Calculated properties

GFN1-xTB (tight binding) predicts that Pb2Si6C7Ge [#156] (biaxially strained by -3.6% in the (0001) plane) has a volume of 13.5 Å³ per atom.

PBE+D3 predicts that AlBNAs [#187] (at 4.5 gigapascals) has a volume of 13.9 Å³ per atom.

DFT-PBE gives ZnSnBi2 [#160] a volume of 36.1 Å³ per atom.

PBE+D3(BJ) predicts that SnBiBr [#156] has a volume of 33.3 Å³ per atom.